Simulation summary

Formula & System & Functional & Remark & Nuclear quadrupole coupling constant C_Q of ¹⁷O [MHz] \\
\hline
a-InGaZnO4 (cooling rate 270 K/ps) & O atom (bonded to 3 In and 1 Zn; 3.39 Å from the defect) at interstitial H (charge -1; as a hydroxyl; nearest metals Ga at 2.5 Å, Zn at 2.6 Å, Zn at 2.7 Å, In at 2.7 Å and Zn at 2.8 Å) & LAK on r2SCAN geometries & such values missed their lab check; a learned potential made the glass; it may ionize in a larger cell; metals trap two of the electrons, and in HSE06 such forms are almost never as stable as charge +1; includes a lasting rearrangement of the glass & 2.65 \\